DFT results

H_i defect in amorphous In-Nb oxide, cation ratio In:Nb = 5:1 was studied in DD-PBE0 (remark: a learned potential made the glass; leaves out levels buried in the valence band), where its SD over sites of the filled KS level of H, q = -1 equals 0.12 eV.